Calculated properties

We ran HSE06 on Be7MgSi8N16 (P1) and found that its volume is 8.6 Å3/atom.
We ran r2SCAN on neutral V_Mn in MnY2Si4 (Amm2) (manganese-rich environment) and found that its formation energy is -0.18 eV.
We ran r2SCAN+rVV10 on Bi2Ba3O (Cmcm) and found that its volume is 35.1 Å3/atom.
We ran PBEsol on Nb4WO13 (P1) (compare: mixture) and found that its PBEsol band gap is 1.90 eV.
When CuZrSi (Pnma) is calculated with r2SCAN, the mass density is 6.56 g/cm^3, the energy above the convex hull of competing phases is -33 meV per atom, the cohesive energy per atom is 5.46 eV/atom and the electronic DOS g(E_F) is 0.39 per eV per atom.
We ran r2SCAN on RuZr3Ba24O31S (P4mm) and found that its energy above the convex hull of competing phases is 78 meV per atom.
We ran r2SCAN on CoThAsN (P4/nmm) (remark: the magnetic order is undecided) and found that its largest local moment is 0.68 μB, its saturation magnetisation μ_0M_s is 0.11 T, its magnitude of the spin polarisation of the Fermi-level density of states is 33 % and its energy gain of the FM state over the most stable alternative spin configuration is -0.1 meV per magnetic atom.
We ran r2SCAN on V2MgB6 (R-3m) and found that its bulk modulus B_0 is 244 GPa.
We ran r2SCAN on VCr2O5 (Cmcm) and found that its bulk modulus B_0 is 198 GPa.
When Sr3KN6 (P4/nmm) is calculated with HSE06, the calculated band gap is 0.00 eV.
When Ti9NiO15 (P-1) is calculated with r2SCAN (remark: the magnetic order is undecided), the net spin moment is 0.00 μ_B/atom.
When the (0001) surface of CsB4CN3 (P63/mmc) is calculated with r2SCAN (remark: may be polar), the surface energy per unit area is 0.56 J/m2.